Calculated properties

r2SCAN+rVV10 gives tBuNH2 adsorbed on α-quartz SiO2(0001) with 9.7 geminal silanols per nm² (non-dissociative adsorption, θ = 0.70 nm⁻²) a shortest H-bond distance r(H···N), surface O-H donor of 1.44 Å and a largest change in C–N bond distance upon adsorption of 0.015 Å. ωB97M-V//ωB97X-D3(BJ) gives gas-phase decomposition of the SiF2(NCO)⁻ anion to NCO⁻ and neutral SiF2 (remark: not checked against measurements) a D(0 K) of 1.98 eV. rev-vdW-DF2 gives CH3 adsorbed on a (0001) ruthenium surface already carrying 1.3 ethylcyclopentadienyl ligands per square nanometer (supercell area of 1.59 nm²) a net QTAIM charge on the adsorbate of -0.32 e, a work function change upon adsorption, ΔΦ of -0.14 eV and a harmonic ν_max of the adsorbate of 2766 cm^-1. r2SCAN gives shear displacement of 1/3[-12-10] across the (10-11) slip plane in yttrium (Y) (space group #194) (remark: not checked against measurements) an unstable SFE with out-of-plane relaxation only of 446 mJ/m², a u_max/u_slip on the γ-line, with relaxation only perpendicular to the slip plane of 0.5 and a peak restoring shear stress from the GSFE curve, normal-only relaxation of 4.17 GPa.